Simulation summary

## ordered Sn$_{0.5}$Ge$_{0.5}$(110) (F-43m), slab thickness 11.0 Å, H-passivated
DFT-r2SCAN results
theoretical minimum direct energy gap: 0.593 eV

## cubic SiAs$_{2}$, Te substituting for As, site fraction 1/16
DFT-r2SCAN results
D(E) averaged from about 0.4 eV below to about 0.4 eV above E$_{F}$: 0.175 states/eV per atom

## ordered PdGe$_{0.5}$Si$_{0.5}$ (Pmn2$_{1}$)
MACE-MPA-0 (machine-learned potential) results
remark: without LO-TO splitting
top zone-centre optical mode: 308 cm⁻¹

## Y$_{4}$O$_{4}$TeSe (Cmmm)
DFT-PBEsol results
remark: doubtful
CBM effective mass: 2.34 m_e